DFT results

Task: estimate the HSE06 result for near-interfacial O_i defect in an a-SiO₂/a-InGaZnO₄ stack (1.8 Å inside a-SiO₂ from interface 1, Si coordination number 2 (q = +2) and 2 (q = -2)) (remark: one site in one model; includes a wider rearrangement of the stack; the defect moves or rebonds away from this site; not converged with the cell's size; an unsure charge correction; its depth differs with its charge; this method missed its lab check; includes rebonding).
Answer: mass-weighted displacement ΔQ between the charge states (+2/0) 31.8 amu^½ Å

Task: estimate the PBEsol on r2SCAN geometries result for Ti migration by the vacancy mechanism in IrO2 (P42/mnm) (on Ir's site, paired with a vacancy of Ir) (remark: the same calculation in r2SCAN missed its lab check; a lower path may be missing).
Answer: activation energy of diffusion at a fixed vacancy concentration 4.58 eV

Task: estimate the r2SCAN molecular dynamics result for a recoil event initiated on the nitrogen sublattice of hexagonal gallium nitride (GaN) (P6₃mc) (hexagonal wurtzite lattice, struck atom bound to 4 gallium atoms, cell of 192 atoms at 0 K, a single 42.8 eV recoil in the [-0.79 -0.21 1 -0.34] direction, 40° from heading straight for a bonded atom, initial line of flight missing the gallium atom 1.5 Å ahead by 1.2 Å).
Answer: distance of the struck atom from its site (at 25.83 fs) 3.09 Å, distance of the struck atom from its site (at 39.42 fs) 2.84 Å, distance of the struck atom from its site (at 58.09 fs) 3.51 Å, distance of the struck atom from its site (at 87.38 fs) 3.88 Å, distance of the struck atom from its site (at 129.49 fs) 3.75 Å and distance of the struck atom from its site (at 195.67 fs) 2.90 Å

Q: What does HISS give for Ti_Ga near the a-Al₂O₃/a-InGaZnO₄ interface (a-InGaZnO₄ side, 0.5 Å from interface 2, site with 5 O nearest neighbors) (remark: one site in one model; one charge is only metastable; the glass itself may hold the carrier)?
A: The transition level above valence band of amorphous InGaZnO4 (+1/0) is 3.66 eV.